Simulation summary

BEEF-vdW predicts that Ni2Pd2Cu [Cmcm] has a volume of 13 Å³ per atom.
PBEsol predicts that monoclinic In₅GeSe₂S₂ [C2/m] has a volume of 23 Å³ per atom.
r²SCAN+D3(BJ)-ATM predicts that rhombohedral SrCaTi₂F₁₂ [R3̄m] has a volume of 12 Å³ per atom.
PBEsol predicts that tetragonal YbNi₄As₂ [P4₂/mnm] has a volume of 13 Å³ per atom.
PBEsol gives monoclinic NiAl₂ [C2/m] a volume of 13 Å³ per atom.
PBEsol gives orthorhombic Ta₂Ti₃C₅ [Immm] a volume of 10 Å³ per atom.
PBEsol predicts that tetragonal BeTl₂SiTe₄ [I4̄2m] has a volume of 28 Å³ per atom.
r2SCAN predicts that Hg4ZnSe2Te3 [R3m] has a volume of 32 Å³ per atom.
MACE-MPA-0+D3(BJ) (machine-learned potential) predicts that Hf4Te3SeH4I4 [R3m] has a volume of 22 Å³ per atom.
r2SCAN predicts that orthorhombic Ba₅RhAu₂ [Pbam] has a volume of 37 Å³ per atom.
HSE06 gives orthorhombic KInAu₂I₄ [I222] a volume of 41 Å³ per atom.
r²SCAN+D4 gives BaIn2Te4 [P4/nbm] a volume of 38 Å³ per atom.